Task: estimate the r²SCAN result for monoclinic Cu2La6Sn7 [C2/m].
Answer: NN Cu–Sn separation 2.68 Å, Sn–Sn nearest-neighbor distance 2.96 Å and NN La–Sn separation 3.29 Å

Q: What does r²SCAN give for TaVIr2 [P4/mmm]?
A: The NN Ta–Ir separation is 2.74 Å and the NN V–Ir separation is 2.74 Å.

Q: What does r²SCAN give for cubic Y6Zn23 [Fm-3m]?
A: The Zn–Zn nearest-neighbor distance is 2.57 Å and the NN Y–Zn separation is 3.05 Å.

Q: What does r²SCAN give for monoclinic GaIn2Sn3 [C2/m]?
A: The NN Ga–Sn separation is 2.83 Å and the NN In–Sn separation is 2.99 Å.

Q: What does r²SCAN give for monoclinic H2K2Se [C2/c]?
A: The H–H nearest-neighbor distance is 0.75 Å, the NN K–H separation is 3.12 Å and the NN K–Se separation is 3.31 Å.

Task: estimate the r²SCAN result for cubic Pd7Rh [Fm-3m].
Answer: Pd–Pd nearest-neighbor distance 2.76 Å and NN Rh–Pd separation 2.76 Å

Task: estimate the r²SCAN+U+rVV10 result for rhombohedral AgCl6Cs2Mo [R-3m].
Answer: NN Mo–Cl separation 2.47 Å, NN Ag–Cl separation 2.64 Å and NN Cs–Cl separation 3.65 Å

Task: estimate the r²SCAN result for CaZnZr2N4 [Cmcm].
Answer: NN Zn–N separation 1.96 Å, NN Zr–N separation 2.12 Å and NN Ca–N separation 2.41 Å

Task: estimate the r²SCAN result for tetragonal Fe2PtTa [I-4m2].
Answer: NN Fe–Pt separation 2.66 Å and NN Ta–Fe separation 2.66 Å

Task: estimate the r²SCAN+U result for orthorhombic BaCuO5Sm2 [Pnma].
Answer: NN Cu–O separation 1.99 Å, NN Sm–O separation 2.35 Å and NN Ba–O separation 2.59 Å

Q: What does r²SCAN give for Ta3Nb2V [C2/m]?
A: The NN Nb–V separation is 2.78 Å, the NN Ta–V separation is 2.78 Å, the Ta–Ta nearest-neighbor distance is 2.83 Å and the NN Ta–Nb separation is 2.84 Å.

Q: What does r²SCAN give for rhombohedral CuO6SbSc2 [R3]?
A: The NN Sb–O separation is 1.96 Å, the NN Cu–O separation is 2.01 Å and the NN Sc–O separation is 2.07 Å.

Q: What does r²SCAN+U give for NaMnCrF6 [P321]?
A: The NN Cr–F separation is 1.91 Å, the NN Mn–F separation is 2.10 Å and the NN Na–F separation is 2.24 Å.

Q: What does r²SCAN give for tetragonal Ni4Sb4Ti2Zr [I-42m]?
A: The NN Ni–Sb separation is 2.50 Å, the NN Ti–Ni separation is 2.52 Å and the NN Zr–Ni separation is 2.56 Å.

Task: estimate the r²SCAN+rVV10 result for monoclinic La6P2SnTe3 [C2/m].
Answer: NN La–P separation 2.98 Å, NN La–Sn separation 3.14 Å and NN La–Te separation 3.22 Å

Task: estimate the r²SCAN result for Hf2VSi2 [P4/mbm].
Answer: Si–Si nearest-neighbor distance 2.40 Å, NN V–Si separation 2.60 Å and NN Hf–Si separation 2.63 Å